Calculated properties

Calculations on CmCl₃ (P6₃/m, #176) (+3.6% shear, axes [112̄0] and [11̄00]) with mTASK yield a magnetic moment of 1.75 μB per atom.
Calculations on CoNi₅ (P4/mmm, #123) ((001) in-plane biaxial strain of +0.5%) with optB86b-vdW yield a magnetic moment of 0.77 μB per atom.
Calculations on VClBr₃ (Pmn2₁, #31) (P = 1 GPa) with DFT-LDA yield a magnetic moment of 0.20 μB per atom.
With DFT-LDA, we obtain for NbCo₃Ge₂ (P6₃/mmc, #194) a magnetic moment of 0.00 μB per atom.
Measurements on unstrained MnGaGe (Cu2Sb type, P4/nmm) find a saturation moment per atom of 0.553 μB. With DFT (PBEsol), we obtain for MnGaGe (P4/nmm, #129) ((001) in-plane biaxial strain of +3.6%) a magnetic moment of 0.53 μB per atom.
Calculations on FeIr₃ (P6₃/mmc, #194) with HISS (remark: not the ground state) yield a magnetic moment of 1.01 μB per atom.
With HSE12, we obtain for VZnCd2Sn3 (C2/m) (remark: not the ground state) a magnetic moment of 0.43 μB per atom.
With DFT (PBEsol), we obtain for Ir3Fe3Ni (Cmcm) a magnetic moment of 0.00 μB per atom.
With HSE06 hybrid DFT, we obtain for CoGaB2O6 (R-3) (spins alternating (10-10) planes) a magnetic moment of 0.00 μB per atom.
With PBEsol+SOC, we obtain for KLiMnO2 (C2/m) (spins alternating (010) planes) a magnetic moment of 0.00 μB per atom.
With TASK, we obtain for Ba2OsBiO6 (R-3) a magnetic moment of 0.30 μB per atom.
With DFT (PBEsol), we obtain for Co₄Ni₃Cu (P2/m, #10) (uniaxial strain ∥ [010]: +1%) a magnetic moment of 1.05 μB per atom.
With PBEsol+SOC, we obtain for Fe₂ZnSi (P4/mmm, #123) (uniaxial strain ∥ [001]: +4.5%) a magnetic moment of 0.35 μB per atom.
With revTPSS, we obtain for rock salt NiO ((001) in-plane biaxial strain of +0.8%) (remark: not the ground state) a magnetic moment of 0.99 μB per atom.
With vdW-DF2, we obtain for CrPt4CoP (P4/mmm) a magnetic moment of 0.57 μB per atom.
With MS-B86bl, we obtain for CrMn2Cu (Fm-3m) (remark: doubtful) a magnetic moment of 1.10 μB per atom.
With r2SCAN meta-GGA, we obtain for V₅Ge₃ (P6₃/mcm, #193) (uniaxial strain ∥ [11̄00]: -1%) (remark: doubtful) a magnetic moment of 0.28 μB per atom.
Calculations on Fe4CoGa5 (P4/mmm) with DFT (PBEsol) yield a magnetic moment of 0.24 μB per atom.
With DFT (PBEsol), we obtain for VSi₃C₄ (R3m, #160) a magnetic moment of 0.06 μB per atom.
With vdW-DF2, we obtain for Hf₂TiIrO₈ (C2/m, #12) ((001) in-plane biaxial strain of -3%) a magnetic moment of 0.08 μB per atom.
Calculations on tetragonal La2CoO4 (I4/mmm) with DFT (PBEsol) yield a magnetic moment of 0.22 μB per atom.
With DFT (PBEsol), we obtain for CrS (P6₃/mmc, #194) ((0001) in-plane biaxial strain of +2.4%) a magnetic moment of 0.00 μB per atom.
Calculations on La2FeCoO6 (R-3) (-2.25% uniaxial strain along [0001]) with SCAN yield a magnetic moment of 0.50 μB per atom.
Calculations on MgNiO2 (Pmmm) with DFT (PBEsol) yield a magnetic moment of 0.00 μB per atom.